Simulation summary

PET-MAD-S 1.6 (machine-learned potential) gives Si-II an energy relative to the R-3 structure of 214.4 meV/atom.
DFT (LDA) gives Fe2MnNi9 (Cmmm) a density of states within about 0.4 eV of the Fermi level of 0.959 states/eV per atom, a spin polarisation near the Fermi level of -23.72 % and a largest spin moment on one atom of 3.031 μB.
HSE06+D3(BJ) gives a sheet of AgP₂BiSe₆ (remark: doubtful) an electron affinity of 4.02 eV.
DFT-r2SCAN gives MgZnO2 (P-3m1) (-1.2% uniaxial strain along [11-20]) a lowest optical phonon at the zone centre (negative if imaginary) of 82.36 cm⁻¹.
DFT-PBEsol gives a sheet of TaMo₃Te₈ a work function of 4.97 eV.
DFT-PBEsol gives Ca₃P₂ (P3̄m1, trigonal) (+2% uniaxial strain along [11-20], other dimensions held) a lowest optical phonon at the zone centre (negative if imaginary) of 140.1 cm⁻¹, a mean electronic relative permittivity of 7.874 and a long-wavelength refractive index (mean over directions) of 2.806.
AM05 gives Na2TaNbO6 (Fm-3m) (at 2.5 GPa) a computed band gap of 1.85 eV.
EAM (force field) gives Ti3Pt2CuAl6 (Imm2) (remark: without LO-TO splitting) a highest zone-center phonon of 304 cm⁻¹.